| Compound | Space group | System | Method | Lowest optical phonon at the zone centre (negative if imaginary) [cm⁻¹] |
|---|---|---|---|---|
| tetragonal Ti₃NiRh₂ | P4/mmm | - | PET-OMat-S (machine-learned potential) | 69.50 |
| RbNa2Bi | Pmmn | - | MACE-MPA-0 (machine-learned potential) | 45.06 |
| cubic NaPbHfNbO₆ | F4̄3m | - | SevenNet-l3i5+D3(BJ) (machine-learned potential) | -139.0 |
| monoclinic ordered Mg₀.₇₅Zn₀.₂₅Ge₂O₅ | Pm | - | rigid-ion Morse (force field) | -53.37 |
| monoclinic perfluoropentacene | C2/m | at 2 GPa | PET-OMAD-S+D3(BJ) (machine-learned potential) | 36.13 |
| orthorhombic CoRu₃Ni₃ | Imm2 | - | PET-OMat-S (machine-learned potential) | 83.42 |
| TiRhAgAl | I-4m2 | - | PET-OMat-S (machine-learned potential) | 102.7 |
| tetragonal MgCu₂SiS₄ | I4̄2m | - | LDA | 77.82 |
| TaNb2CrN4 | R3m | - | PET-OMat-S (machine-learned potential) | 84.83 |
| rhombohedral CoNiAl₆ | R3m | - | EAM (force field) | 47.14 |
| rhombohedral ordered Cd₀.₅Zn₀.₅Te | R3m | -1% biaxial strain in the (0001) plane | PET-OMat-S (machine-learned potential) | 33.45 |
| tetragonal ScMnPb | P4/nmm | - | LDA | 57.06 |
| triclinic C₄H₁₀O | P1 | at 1.5 GPa | rVV10 | 71.16 |
| rhombohedral Sc₂NbMo₃ | R3̄m | - | PBEsol | 143.4 |
| ZnPb2S2Se | C2 | - | vdW-DF2 | 39.63 |
| orthorhombic Co₇Ge | Pmm2 | - | MACE-MPA-0 (machine-learned potential) | 110.2 |